First-principles data

An O atom (bonded to 3 Ga; 3.27 Å from the defect) at interstitial H (charge -1; as H on metal; nearest metals Ga at 1.6 Å, Ga at 2.0 Å, Ga at 3.1 Å, Ga at 3.6 Å and Ga at 3.6 Å) in amorphous Ga<sub>2</sub>O<sub>3</sub> was studied in HSE06 on r²SCAN geometries (remark: such values missed their lab check; a learned potential made the glass; usually not the lowest form at this charge), where its quadrupole coupling C_Q of ¹⁷O equals 6.18 MHz.

The reaction Ga(SCH3)3* → Ga vacancy + Ga(SCH3)3(g) at a top Ga atom (originally bonded to 5 F) on GaF<sub>3</sub>(01-12) at its fivefold site (lateral cell area of 2.01 nm²) was studied in RPBE//r²SCAN+rVV10 (remark: not checked against measurements; a state may be metastable), where its desorption energy of the etch product equals 1.08 eV.

the decomposition step of surface-bound cyclic CH(SiH<sub>2</sub>)CHCHCHCH to cyclic CH(SiH)CHCHCHCH plus adsorbed H on Si/Ti-terminated Ti<sub>5</sub>Si<sub>3</sub>(0001) was studied in r²SCAN+rVV10//rev-vdW-DF2 (remark: the same calculation in rev-vdW-DF2 missed its lab check; run without spin, with rev-vdW-DF2's change with spin added; the program warned about an electronic state; the barrier may be too low, as DFT didn't follow the whole path), where its activation barrier from the adsorbed reactant equals 0.78 eV.

out-diffusion of O at the C54-TiSi<sub>2</sub>(131) surface terminated by both Si and Ti (axes a < b < c, the most weakly bound atom of an adsorbed layer of 5.4 O atoms/nm² (4 per cell), with the others left on the surface, from its most stable site 2.15 to 4.3 Å deep to that up to 2.15 Å deep) was studied in RPBE + harmonic transition-state theory on rescaled rev-vdW-DF2 geometries and vibrations (remark: not checked against measurements), where its log10 of the rate constant in s⁻¹ (200 °C) equals 12.3, its log10 of the rate constant in s⁻¹ (300 °C) equals 12.4 and its log10 of the rate constant in s⁻¹ (400 °C) equals 12.5.

the gas-phase ligand exchange Ti(CH3)2Cp2 + AlCl3 → Ti(CH3)Cp2Cl + Al(CH3)Cl2 was studied in ωB97M-V//ωB97X-D3(BJ), where its Eckart tunneling factor at the highest transition state (100 °C) equals 1, its Eckart tunneling factor at the highest transition state (200 °C) equals 1, its Eckart tunneling factor at the highest transition state (300 °C) equals 1 and its Eckart tunneling factor at the highest transition state (400 °C) equals 1.

Within DFT-r2SCAN, C trapped at a vacancy of Al in Ti2AlN (P63/mmc) (C next to 3 Ti and 2 Al) is found to have a Bader charge of C of -2.17 e and a Bader volume of C of 18.8 Å³.

the first-order saddle point on the gas-phase protolysis pathway from Ti(CH<sub>3</sub>)Cl<sub>3</sub> + N<sub>2</sub>H<sub>4</sub> to Ti(NH<sub>2</sub>NH)(CH<sub>3</sub>)Cl<sub>2</sub> + HCl (reaction path with 2S+1 = 1) was studied in ωB97X-D3(BJ), where its H-Cl distance (forming bond) equals 1.59 Å and its H-Cl Mayer bond order (forming bond) equals 0.54.

rutile-phase GeO<sub>2</sub> (space group P42/mnm) with 3.12% of the O atoms replaced by Cl (2.2×10²¹ cm⁻³) (neutral dopants in a periodic supercell, undoped r2SCAN lattice parameters, without SOC) was studied in HSE06 on r²SCAN geometries (remark: not checked against measurements), where its Fermi level above the conduction band edge (undoped host with as many electrons in jellium) equals 1.657 eV.

Within transition-state theory on rev-vdW-DF2, an isolated Pd adatom on the clean, Ti-terminated TiN(111) surface (remark: the same calculation in r2SCAN+rVV10 missed its lab check on barriers; the program warned about an electronic state; only a scale, as the barrier is under 3 kT) is found to have a rate per path of hopping in the easiest direction (400 °C) of 1.1e+11 s⁻¹.

Within DFT-r2SCAN, an O atom (bonded to 3 In; 3.36 Å from the defect) at an O vacancy (charge +2; the missing O was bonded to 1 In and 2 Ga; nearest metals In at 2.4 Å, Ga at 2.9 Å, In at 3.3 Å, Ga at 3.4 Å and Ga at 3.5 Å) in indium gallium oxide (amorphous, 1 In per 1 Ga) (remark: not checked against measurements; a learned potential made the glass; includes a lasting rearrangement of the glass; without the cell's charged background, about 0.2 eV higher per unit of positive charge; with the core hole its sign may differ) is found to have an initial-state O 1s binding-energy shift (relative to its element's mean in the defect-free film) of 0.02 eV and an initial-state O 1s binding-energy shift (relative to the same atom without the defect) of 0.09 eV.

Within DFT-r2SCAN, an In atom (bonded to 7 O; 3.75 Å from the defect) at an O vacancy holding one H (charge -1; as H on metal; the missing O was bonded to 3 In and 1 Zn; nearest metals Zn at 1.7 Å, In at 1.9 Å, In at 2.0 Å, In at 2.4 Å and Ga at 3.7 Å) in non-crystalline In–Ga–Zn oxide with [In]:[Ga]:[Zn] = 2:1:1 (remark: such values missed their lab check, which had only other elements; a learned potential made the glass; it may ionize in a larger cell; metals trap two of the electrons, and in HSE06 such forms are almost never as stable as charge +1) is found to have a quadrupole coupling C_Q of ¹¹⁵In of -121 MHz and a field-gradient asymmetry η of 0.28.

Within r²SCAN molecular dynamics, the recoil ejection of H2O from the surface of initially bare amorphous InGaZnO<sub>4</sub>, then with 6.0 HCl per nm² added (H<sub>2</sub>O launched as a whole with 2.936 eV along the outward normal, its O having 1 bond to surface Ga and lying 1.87 Å below the outermost atom, 1.16 nm² surface cell, T = 0 K, single trajectory) (remark: may be off, as the trajectory didn't conserve energy well; a learned potential made the glass) is found to have a kinetic energy of the H2O along the normal (at 10.3 fs) of 2.21 eV, a kinetic energy of the H2O along the normal (at 20.8 fs) of 1.38 eV, a kinetic energy of the H2O along the normal (at 35.8 fs) of 0.79 eV, a kinetic energy of the H2O along the normal (at 55.3 fs) of 0.47 eV, a kinetic energy of the H2O along the normal (at 80.8 fs) of 0.31 eV and a kinetic energy of the H2O along the normal (at 110.8 fs) of 0.25 eV.

Within RPBE, P replacing Si at the coincidence heterointerface of the tetragonal polymorph of WSi<sub>2</sub>, (110) face, and the Ta-terminated (0001) face of WC-prototype TaN (interfacial solute density of one atom per 0.71 nm², 4:9 surface cells in coincidence at 0.2°, TaN side strained by 3.1% and 2.3%) (remark: not checked against measurements; an idealized interface, with no sites tried inside the TaN) is found to have a segregation energy from a substitutional site in bulk WSi2 (negative if bound) (most stable site) of -0.59 eV.

A Zn atom (bonded to 4 O; 3.82 Å from the defect) at an O vacancy holding one H (charge +1; as H on metal; the missing O was bonded to 3 In; nearest metals In at 2.1 Å, In at 2.2 Å, In at 2.6 Å, Ga at 2.7 Å and Ga at 3.2 Å) in non-crystalline In–Ga–Zn oxide with [In]:[Ga]:[Zn] = 2:1:3 was studied in DFT-r2SCAN (remark: such values missed their lab check; a learned potential made the glass), where its quadrupole coupling C_Q of ⁶⁷Zn equals -16.9 MHz and its field-gradient asymmetry η equals 0.87.

Within ωB97M-V/C-PCM//B3LYP-D4, the aqueous cleavage of the Si-Si bond of SiH2(SiH3)-SiH3 (a cluster model of silicon) by water (no further explicit waters, etchant at 1 mol/L, direct path with no adduct) (remark: this method missed its lab check) is found to have a Gibbs energy barrier at 25 °C (largest rise from the reactants or any minimum reached first) of 179.3 kJ/mol and a log10 of the Eyring rate per bond in s⁻¹ (25 °C, in pure water) of -18.6.

Within DFT-r2SCAN, o-ZrO<sub>2</sub> (Pca2_1) anion-doped with S on 1.56% of the anion sublattice (unstressed, Zr<sub>32</sub>O<sub>63</sub>S simulation cell, polarization switching of 32 f.u. along the lowest unconstrained path identified) (remark: not checked against measurements; its saddle is one of uniform reversal) is found to have a switching barrier of 41.1 meV per formula unit.

Within r²SCAN on HSE06 geometries, O on C's site next to Ti on Si's site in 4H-SiC (P63mc) (4H polytype, charge +1, spin 1/2, on the hexagonal site of C and the quasi-cubic site of Si, about Cs symmetry, nucleus: Si with 4 C at 1.83 to 1.91 Å, 3.11 Å from the atom with the most spin, mean of 2 alike) (remark: the isotropic part lacks core polarization) is found to have an isotropic ²⁹Si hyperfine coupling a of -28.9 MHz and an axial ²⁹Si hyperfine coupling b (A∥ = a + 2b) of -1.27 MHz.

Within DFT-HSE06, Si on Ga's site with added H near the interface of Si3N4 on the polar faces of GaN (0.8 Å inside GaN from interface 1, Si<sub>3</sub>N<sub>4</sub>/GaN on the (0001) Ga face) (remark: one site in one model; one charge is only metastable; its depth differs with its charge; this method missed its lab check) is found to have a transition level above valence band of GaN (+2/+1) of 3.93 eV.

an O vacancy near the interface of amorphous ZrO2 on amorphous SiO2 (2.7 Å into the amorphous SiO2 from interface 2, at a site bonded to 2 Si, Fermi level at the VBM of amorphous ZrO2, against O2 molecules) was studied in DFT-HSE06 (remark: one site in one model; not checked against measurements), where its formation energy (charge 0) equals 5.73 eV.

Si2H6 adsorbed on Si(100)-(2×1), with one NH2 and one H on each dimer, and every NH2 on the same side of the row (coverage 0.85 per nm², intact) was studied in r²SCAN+rVV10 (remark: at best metastable, as a reacted form is lower in r2SCAN+rVV10), where its deformation energy of the surface equals 0.02 eV, its deformation energy of the adsorbate equals 0.01 eV, its interaction energy of the deformed adsorbate and surface equals -0.34 eV and its nonlocal dispersion term of the adsorption energy equals -0.20 eV.

Within transition-state theory on r²SCAN+rVV10, the reaction O-SnCl3* + H2O → O-SnCl2(OH)* + HCl (co-reactant's ligand exchange; following O-H* + SnCl4 → O-SnCl3* + HCl; the grafted Sn is bonded to one O and one OH of the surface) on hydroxylated rutile SnO<sub>2</sub> (110) surface with terminal and bridging OH densities of 4.7 and 4.7 nm⁻² respectively (1.29 nm² slab cell) (remark: this method missed its lab check on barriers; sensitive to the slab's thickness; the products lie above the transition state) is found to have a log10 of the rate of crossing the barrier in s⁻¹ (from the gas at 1 Torr, per free site, 100 °C) of -1.4, a log10 of the rate of crossing the barrier in s⁻¹ (from the gas at 1 Torr, per free site, 200 °C) of -0.7, a log10 of the rate of crossing the barrier in s⁻¹ (from the gas at 1 Torr, per free site, 300 °C) of -0.3, a log10 of the rate of crossing the barrier in s⁻¹ (from the gas at 1 Torr, per free site, 400 °C) of 0.0, a log10 of the rate constant of crossing the barrier in s⁻¹ (from the adsorbed state, 100 °C) of 0.3 and a log10 of the rate constant of crossing the barrier in s⁻¹ (from the adsorbed state, 200 °C) of 3.0.

Within r²SCAN on HSE06 geometries, Hf on Zr's site next to Y on Zr's site in monoclinic ZrO2 (P21/c) (charge +1, spin 1, about C1 symmetry, nucleus: Y with 7 O at 2.17 to 2.37 Å, part of the defect, 2.37 Å from the atom with the most spin) is found to have a net spin on the atom (in its Voronoi cell) of -0.007 electrons.

cubic zinc-blende GaN with 4.17% of the cations substituted by Ca and 4.17% by Sn (zero external stress, random alloy modelled by one Ga<sub>44</sub>Ca<sub>2</sub>Sn<sub>2</sub>N<sub>48</sub> SQS) was studied in r²SCAN+rVV10, where its mean Bader charge of Ga equals 1.65 e, its mean Bader charge of Sn equals 2.01 e, its mean Bader charge of Ca equals 1.43 e and its mean Bader charge of N equals -1.65 e.

Cr on Ga's site in zinc-blende GaP (F-43m) (charge -2, spin 5/2, about Td symmetry, nucleus: P with 4 Ga at 2.35 to 2.36 Å, 9.74 Å from the atom with the most spin, mean of 12 alike) was studied in PBEsol on HSE06 geometries, where its net spin on the atom (in its Voronoi cell) equals 0.004 electrons.